| Crystal | Space group | Case | Method | Remark | Isotropic hyperfine coupling A_iso of the ⁷³Ge nucleus [MHz] | ⁷³Ge anisotropic hf coupling A_aniso (A∥ = A_iso + 2A_aniso) [MHz] |
|---|---|---|---|---|---|---|
| wurtzite aluminum nitride | - | S_N-Ge_Al complex, charge -1, spin 1/2, about Cs symmetry, nucleus: Ge with 2 N at 2.00 Å, 1 S at 2.52 Å and 2 Al at 2.58 Å, part of the defect and with the most spin | HSE06 | the isotropic part lacks core polarization | -77.3 | -28.5 |
| diamond-cubic germanium | Fd-3m | Ta_Ge, at the measured lattice, charge -1, spin 1, about Td symmetry, nucleus: Ge with 3 Ge at 2.44 Å and 1 Ta at 2.52 Å, 2.52 Å from the atom with the most spin, mean of 4 alike | PBEsol on HSE06 geometries | the isotropic part lacks core polarization | 11.9 | 0.27 |
| rutile germania | P42/mnm | Ga_Ge-Al_Ge complex, charge -1, spin 1/2, about Cs symmetry, nucleus: Ge with 6 O at 1.86 to 1.93 Å, 3.32 Å from the atom with the most spin | r²SCAN on HSE06 geometries | the isotropic part lacks core polarization | 2.16 | -0.04 |
| zinc-blende Si0.5Ge0.5 | - | F_i-B_Si complex, an ordered alloy, charge -1, spin 1/2, about C3v symmetry, nucleus: Ge with 1 F at 2.20 Å and 3 Si at 2.36 Å, with the most spin | r²SCAN on HSE06 geometries | this charge is never the stable one; probably depends on the cell's size; the isotropic part lacks core polarization | -53.7 | -15.2 |